Computed values

Calculations on an ultrathin sheet of NiPtO₄ with r2SCAN yield an electron affinity χ of 6.92 eV.